DFT results

β-Si3N4(0001) with 6.0 NH2/nm² and 6.0 NH/nm², band of the torsion of CH3 bonded to N (the lower in wavenumber of 2 such; one mode per cell) at the reacting site after the step N-H* + HfCp(NMe2)3 → N-Hf(C5H5)(NMe2)2* + HNMe2, cell area 1.5 nm² / r²SCAN+rVV10 (remark: such values missed their lab check in r2SCAN+rVV10; the product may have lower forms; less sure, as it couples to atoms that were held) / harmonic wavenumber 308 cm^-1 / harmonic frequency with H replaced by D 224 cm^-1
diamond cubic Si, Zn(Si)–C(Si) center, charge -1, Cs but nearly C3v symmetry, local vibrational mode: the 2nd highest of 3 / r²SCAN / harmonic wavenumber 660 cm^-1 / harmonic vibrational frequency (64-site supercell, single k-point) 647 cm^-1 / harmonic frequency with ¹³C substituted for ¹²C at the defect C atom 639 cm^-1
amorphous HfO2 slab bearing 6.7 OH per square nanometer of surface, band of the torsion of OH bonded to Hf (the lower in wavenumber of 2 such; one mode per cell), cell area 1.2 nm² / GGA-PBEsol (remark: such values missed their lab check in r2SCAN+rVV10; one small patch, and a learned potential made the glass; less sure, as it couples to atoms that were held) / harmonic wavenumber 372 cm^-1
amorphous SiO2 slab bearing 4.1 OH per square nanometer of surface, band of the torsion of OH bonded to Si (one mode per cell) at the reacting site before the step O-H* + SiMe3(NMe2) → O-SiMe2(NMe2)* + CH4, cell area 1.5 nm² / rev-vdW-DF2 (remark: such values missed their lab check in r2SCAN+rVV10; one small patch, and a learned potential made the glass; less sure, as it couples to atoms that were held) / harmonic wavenumber 508 cm^-1